Calculated properties

| crystal | space group | method | unscreened free-electron (Drude) plasma energy [eV] | lowest unscreened intraband plasma energy over electric-field directions [eV] | lowest bulk plasmon energy [eV] | solar absorptance of an opaque sample [%] | daylight transmission at 10 nm thickness [%] | spectral extent of optical hyperbolicity [eV] |
|---|---|---|---|---|---|---|---|---|
| Ti$_{3}$InN | No. 63 | DFT (r2SCAN) | 3.17 | 2.30 | 14.62 | 47 | 24 | 0.00 |